Q: What does DFT-r2SCAN give for the Ru_Mo–F_Mo pair (with F off-center) in Mo [Im-3m, No. 229] (108-site supercell, pair separation 3.45 Å, lattice-site separation 2.73 Å, no common host neighbors, F coordinated by 5 Mo)?
A: The shortest F-Mo interatomic distance is 2.18 angstrom and the displacement of F from the ideal lattice site is 1.05 angstrom.